First-principles data

## nickel monosilicide [Pnma, #62], W dissolved, rich conditions defined by equilibrium with the elemental solids or by vacancy formation energies falling to zero, other intermetallic or compound phases disregarded
PBEsol on r²SCAN geometries results
remark: the same calculation in r2SCAN missed its lab check
equilibrium activation energy for diffusion by the Ni vacancy mechanism, relative to its most stable site (Ni-rich limit): 3.98 eV
activation energy for Ni-vacancy-mediated diffusion at equilibrium under Si-rich conditions, referenced to the most stable site: 2.78 eV

## Rb2LaNb2O7 [Cmcm], r2SCAN structure, axes c < b < a
DFT-HSE06 results
G/A (ballistic) across (001): 0.199 ×10¹⁵ S/m²
G/A (ballistic) across (100): 0.00125 ×10¹⁵ S/m²
G/A (ballistic) across (010): 0.192 ×10¹⁵ S/m²
G/A (ballistic) across (110): 0.186 ×10¹⁵ S/m²
G/A (ballistic) across (101): 0.193 ×10¹⁵ S/m²
G/A (ballistic) across (011): 0.192 ×10¹⁵ S/m²

## wurtzite gallium nitride [P63mc, #186], Na replacing Ga (Na_{Ga}), charge +1, spin 3/2, about C3v symmetry, nucleus: Ga with 4 N at 1.91 to 1.96 Å, 3.35 Å from the atom with the most spin, mean of 3 alike
PBEsol on HSE06 geometries results
⁶⁹Ga quadrupole coupling constant: -10.6 MHz
spin-up minus spin-down electron count in the atom's Voronoi cell: 0.001 electrons

## a-Zr2Al2O7, one H2O molecule, lowest-energy interstitial site of one cell, centre 2.08 Å from the nearest pristine host atom, shortest contact with the host H···O 1.44 Å, static configuration
r²SCAN+rVV10 results
remark: a learned potential made the glass; for the intact gas, which may also react with the glass
harmonic wavenumber ν̃ of the highest-frequency guest mode in a rigid glass matrix: 2600 cm⁻¹
2nd largest harmonic wavenumber of the guest species with the host immobilized: 2340 cm⁻¹
3rd highest harmonic vibrational wavenumber of the guest in the rigid glass: 1590 cm⁻¹
guest harm. vib. freq. (4th highest, glass fixed): 1090 cm⁻¹
guest harm. vib. freq. (5th highest, glass fixed): 1020 cm⁻¹
guest harm. vib. freq. (6th highest, glass fixed): 970 cm⁻¹

## amorphous InGaZnO4, O atom (neighbours Ga at 1.86 Å (which has 4 O), Zn at 1.98 Å (4 O), Zn at 2.24 Å (4 O), In at 2.25 Å (5 O); 2.43 Å from the defect) at an O vacancy (charge +2; the missing O was bonded to 2 In, 1 Ga and 1 Zn; nearest metals Ga at 2.1 Å, In at 2.4 Å, Zn at 2.6 Å, In at 2.8 Å and Zn at 3.2 Å)
DFT-r2SCAN results
remark: not checked against measurements; a learned potential made the glass; includes a lasting rearrangement of the glass; without the cell's charged background, about 0.2 eV higher per unit of positive charge; with the core hole its sign may differ
O 1s XPS binding energy shift (initial-state approximation) referenced to the mean of all O sites in the defect-free film: 0.73 eV
initial-state ΔBE(O 1s) vs. the same atom without the defect: 0.56 eV

## interstitial O2 in amorphous InGaZnO_x (In:Ga:Zn = 1:2:1), void-adjacent site whose q = 0 configuration is triplet O2 with neither O metal-bound
DFT-HSE06 results
remark: a learned potential made the glass; not checked against measurements, and a related check on crystals missed; one site in one model
E_c − ε(0/2−): 0.39 eV
E_c − ε(0/−): 0.57 eV
E_c − ε(−/2−): 0.21 eV

## α-Al2O3 (0001) (hydroxylated, bridging OH: 15.3 nm⁻²), Cl atom (in Cl2Zr; bonded to Zr) of the adsorbed product of the step O-H* + O-ZrCl3* → (O)2ZrCl2* + HCl (earlier: ZrCl4 binds at O-H and loses Cl as HCl), 0.73 nm⁻² coverage
r²SCAN ΔSCF on r²SCAN+rVV10 geometries results
remark: not checked against measurements; the product may have lower forms
E_B(Cl 2p3/2) − E_B(Cl 2p3/2, Cl bonded to Zr in ZrCl4 gas): -3.75 eV
initial-state term of ΔE_B(Cl 2p3/2) relative to Cl attached to Zr in ZrCl4 gas: -3.01 eV
Cl 2p3/2 BE shift due to final-state effects, referenced to Cl bound to Zr in ZrCl4 vapor: -0.74 eV

## clean monoclinic ZrO2(-111) surface, recoil ejection of O from the surface, O knocked outward at 0° to the surface normal, starting 0.45 Å below the highest atom, 3 O-Zr bonds to the substrate, 1.33 nm² supercell at 0 K
r²SCAN molecular dynamics results
remark: not checked against measurements
estimated final outward KE of ejected O following a recoil of 10.53 eV: 0.38 eV
estimated final outward KE of ejected O following a recoil of 13.45 eV: 3.51 eV

## hcp-Ti symmetric tilt GB, GB plane (11-25), tilt axis [1-100]
RPBE results
remark: not checked against measurements; a lower structure may exist; the work of separation may be too high; may not be converged; may depend on the cell's size; the boundary is a wide layer
work of separation per unit area: 3.32 J/m^2

## the aqueous cleavage of the Si-As bond of SiH2(OH)-AsH2 (a cluster model of arsenic-doped silicon) by HF, 3 further explicit waters, etchant at 1 mol/L, associative path
ωB97M-V/SMD//B3LYP-D4 results
remark: this method missed its lab check
Gibbs free energy barrier at 25 °C (largest rise from the reactants or any preceding minimum): 57.0 kJ/mol
decadic logarithm of the Eyring–Polanyi rate per bond in s⁻¹ at 25 °C with etchant at 1 mol dm⁻³: 2.8
log_10 of the per-bond second-order Eyring rate constant (M⁻¹ s⁻¹) at 25 °C in the dilute limit: 2.8

## Al3Sc [Pm-3m], free-standing 1.88 nm thick (110) film, 13 atomic layers, both faces Al-terminated, 300 K, current along [001]
RPBE on rescaled r²SCAN geometries results
remark: not checked against measurements
width-normalized ballistic conductance at ΔE_F = -0.2 eV: 12.9 G₀/nm
width-normalized ballistic conductance at ΔE_F = -0.1 eV: 13.3 G₀/nm
width-normalized ballistic conductance at ΔE_F = +0.1 eV: 11.2 G₀/nm
width-normalized ballistic conductance at ΔE_F = +0.2 eV: 11.3 G₀/nm

## ordered Mg0.125Zn0.875Se [F-43m, #216], Zr replacing Mg (Zr_{Mg}), chemically ordered alloy
G0W0@r²SCAN + r²SCAN relaxation energies results
remark: less sure for a partly filled d or f shell; the host's gap may be too narrow; not converged with the cell's size; not checked against measurements
ε(2+/+) − E_v: 1.81 eV